Calculated properties

We ran r2SCAN on HSE06 geometries on the N vacancy neighboring an interstitial H atom in h-BN (at the measured lattice, charge +1, spin 1/2, about Cs symmetry, nucleus: B with 3 N at 1.44 to 1.49 Å, 2.43 Å from the atom with the most spin, mean of 2 alike) (remark: this charge is never the stable one) and found that its nuclear quadrupole coupling constant of ¹¹B is 3.59 MHz and its Voronoi spin population of the atom is 0.006 electrons.